## TaMoB4 (Pmmm, No. 47)
MACE-MPA-0 (machine-learned potential) results
formation energy per atom: -0.48 eV/atom

## TaNbS8 (P422, No. 89)
PET-OMat-S (machine-learned potential) results
formation energy per atom: -0.55 eV/atom

## LiHfZr2 (Pmm2, No. 25)
MACE-MPA-0 (machine-learned potential) results
formation energy per atom: 0.21 eV/atom

## EuMnSb2 (I4/mmm, No. 139)
PET-OMat-S (machine-learned potential) results
remark: not the ground state
formation energy per atom: -0.48 eV/atom

## MgCdZn2Te4 (Cm, No. 8)
MACE-MPA-0 (machine-learned potential) results
formation energy per atom: -0.58 eV/atom

## BaPbSn2O6 (P4/mmm, No. 123)
rVV10 results
remark: doubtful: it includes the strain energy of another functional's geometry
formation energy per atom: -1.99 eV/atom

## Ba3SnTi2O9 (Cmm2, No. 35)
rVV10 results
formation energy per atom: -3.03 eV/atom

## TiAl3C3 (P63/mmc, No. 194)
PET-OMAD-S (machine-learned potential) results
formation energy per atom: -0.29 eV/atom

## ZnSn2CuO4 (P4mm, No. 99)
GGA-PBE results
formation energy per atom: -1.09 eV/atom

## LuIn3 (Pm-3m)
r²SCAN results
remark: doubtful: it includes the strain energy of another functional's geometry
formation energy per atom: -0.43 eV/atom

## Sc2FeSe4 (Fd-3m, No. 227)
GGA-PBEsol results
remark: doubtful: it includes the strain energy of another functional's geometry
formation energy per atom: -1.16 eV/atom

## PdIrSi2 (Pmm2, No. 25)
GGA-PBEsol results
formation energy per atom: -0.59 eV/atom

## PbTa4C4Sn (P3m1, No. 156)
LDA results
remark: doubtful: it includes the strain energy of another functional's geometry
formation energy per atom: 0.21 eV/atom

## Rb2LiOs2O6 (R-3, No. 148)
SevenNet-l3i5 (machine-learned potential) results
formation energy per atom: -1.21 eV/atom

## SrAl3Ga (Cccm, No. 66)
GGA-PBE results
formation energy per atom: -0.27 eV/atom

## ZnPbS2 (Pmmn)
GGA-PBEsol results
formation energy per atom: -0.49 eV/atom